First-principles data

LDA against the same mixture gives ZrPtSi in Pnma, orthorhombic (compare: mixture) a formation energy with respect to competing phases (LDA) of -125 meV per atom. r²SCAN+rVV10 predicts that KFeI4 in P4/nbm, tetragonal has a ρ_calc of 4.05 g cm⁻³ and a cohesive energy of 2.70 eV atom⁻¹.